First-principles data

formula	symmetry	theory	mean electron effective mass [m_e]
Zn3InAlSe3S3	P1	optB88-vdW	0.18
monoclinic Au₃NbSe₂STe	Cm	HISS	0.33
monoclinic SnHfSi₂O₈	C2/m	LDA	0.44
monoclinic ordered Ca₂Sn₀.₅Ge₀.₅P₂	Cm	HSEsol	0.31